Calculated properties

[Hf(C$_7$H$_4$O$_3$)(OH)$_2$(H$_2$O)$_3$]⁰(aq), distorted capped trigonal prismatic, singlet, ligand bound by 1 carboxyl O and 1 phenolic O; ligand, in any protonation state: salicylate by ωB97M-V/SMD//B3LYP-D4 with no outer waters -> Hf IAO atomic charge 1.72 e, intrinsic atomic orbital charge on the salicylate ligand -1.24 e, mean IAO fragment charge per aquo ligand 0.18 e, ⟨q$_{IAO}$⟩ of the OH ligands -0.50 e, maximum hydrogen IAO charge 0.439 e